DFT results

orthorhombic Ag₂Ca (Imma) was studied in r2SCAN + SOC + Boltzmann transport (remark: the same calculation in r2SCAN missed its lab check), where its ρa(373 K), phonon-limited equals 7.35 uOhm cm, its ρb(373 K), phonon-limited equals 13.6 uOhm cm, its c-axis phonon-limited resistivity at 373 K equals 10.4 uOhm cm and its direction-averaged phonon-limited resistivity at 373 K equals 9.80 uOhm cm.